At the transition-state theory on ωB97M-V//r2SCAN+rVV10 level, the reaction O-H* + Hf(NMe2)4 → O-Hf(NMe2)3* + HNMe2 (Hf(NMe2)4 = tetrakis(dimethylamido)hafnium) at a full inhibitor layer of butanoic acid (bound by nPrCOOH + OH* → C4H7O2* + H2O; 5.0 per nm²) on amorphous HfO2 with 6.7 OH per nm² (1.19 nm² cell, gas at 10 Pa) (remark: not checked against measurements; from a constrained structure, not a true saddle; one patch of a glass that a learned potential made; the final products' energy is unknown; with estimated vibrations) shows a log10 of the site-normalized net reaction rate in s⁻¹ at 150 °C, with competing channels neglected of -62.4, a log10 of the site-normalized net reaction rate in s⁻¹ at 250 °C, with competing channels neglected of -51.5 and a log10 of the site-normalized net reaction rate in s⁻¹ at 350 °C, with competing channels neglected of -44.1. According to transition-state theory on optB88-vdW//r2SCAN+rVV10, the reaction C4H10O3P* + H2 → BuPO3H2 + H* at a full inhibitor layer of butylphosphonic acid (bound by BuPO3H2 → PC4H10O3* + ½ H2; 5.6 per nm²) on TiN (100), bare (surface cell area 1.78 nm², p = 10 Pa) (remark: r2SCAN+rVV10 missed its lab check on layers' densities and losses; a higher saddle may lie on the way) has a log10 of the site-normalized net reaction rate in s⁻¹ at 150 °C, with competing channels neglected of -36.8, a log10 of the site-normalized net reaction rate in s⁻¹ at 250 °C, with competing channels neglected of -27.5, a log10 of the site-normalized net reaction rate in s⁻¹ at 350 °C, with competing channels neglected of -21.2 and a log10 of the site-normalized net reaction rate in s⁻¹ at 450 °C, with competing channels neglected of -16.9. According to transition-state theory on rev-vdW-DF2//r2SCAN+rVV10, the reaction Ru(tmm)(CO)3 → Ru(tmm)(CO)2* + CO* (Ru(tmm)(CO)3 = tricarbonyl(trimethylenemethane)ruthenium) at a full inhibitor layer of aniline (bound by aniline → C6H6N* + ½ H2; 3.5 per nm²) on (110)-oriented W with a (2×1) superstructure of O in threefold hollows (one O per two surface W atoms) (surface cell area 1.70 nm², p = 10 Pa) (remark: not checked against measurements; from a constrained structure, not a true saddle; the final products' energy is unknown; with estimated vibrations) has a log10 of the site-normalized net reaction rate in s⁻¹ at 150 °C, with competing channels neglected of -46.7, a log10 of the site-normalized net reaction rate in s⁻¹ at 250 °C, with competing channels neglected of -38.3 and a log10 of the site-normalized net reaction rate in s⁻¹ at 350 °C, with competing channels neglected of -32.5. At the transition-state theory on r2SCAN+rVV10 level, the reaction O-H* + Mn(iPr-amd)2 → O-Mn(iPr-amd)* + HiPr-amd (Mn(iPr-amd)2 = bis(N,N'-diisopropylacetamidinato)manganese) on methylated amorphous SiO2 as a model for SiOCH, with 2.8 Si–CH3 nm⁻² and 1.4 OH nm⁻² (surface cell area 1.45 nm², p = 10 Pa) (remark: this method missed its lab check on sticking probabilities; an upper limit; no saddle was found; one patch of a glass that a learned potential made; the slab may have a lower form) shows a log10 of the site-normalized net reaction rate in s⁻¹ at 150 °C, with competing channels neglected of 4.1, a log10 of the site-normalized net reaction rate in s⁻¹ at 250 °C, with competing channels neglected of 4.1, a log10 of the site-normalized net reaction rate in s⁻¹ at 350 °C, with competing channels neglected of 4.0 and a log10 of the site-normalized net reaction rate in s⁻¹ at 450 °C, with competing channels neglected of 4.0.